Simulation summary

Q: What does rev-vdW-DF2 give for MeCpH adsorbed on bare Cu(111) (molecularly adsorbed at 1.14 per nm²)?
A: The shortest bond length between an C atom of the adsorbate and an Cu atom of the surface is 2.33 angstrom.